Calculations on Ag2CdSiS4 [Pmn21] with r2SCAN+rVV10 yield a net moment of 0.0 μB per atom.
With r²SCAN, we obtain for a (11-20) slab of Co3BeAl2 [P-3m1] (NM calculation) a work function of 4.8 eV.
Calculations on a (301) slab of TbIrSi [Pnma] with GGA-PBEsol yield a surface energy of 1.7 J/m².
Calculations on zirconium difluoride [P6_3/mmc] with r2SCAN+D4 yield a volume of 14 Å³ per atom.
With r²SCAN, we obtain for a (001) slab of Zn3In3As4Te2 [P-4m2] (remark: on (001), O next to Zn, H to Te) a barrier to splitting gaseous H2O in r2SCAN of 0.64 eV, a barrier to splitting adsorbed H2O in r2SCAN of 1.32 eV, a transition-state energy for splitting H2O in r2SCAN of 0.64 eV and an energy of H2O's fragments side by side in r2SCAN of 0.63 eV.
Calculations on NaCuReCl6 [P2_1] with HSE yield a calculated band gap of 2.5 eV.
With r2SCAN+rVV10, we obtain for HfOSe [P4/nmm] an energy of formation of -2.6 eV per atom.
Calculations on SrCa2Pb4S7 [I4/mmm] with r2SCAN+rVV10 yield an energy of formation of -1.4 eV per atom.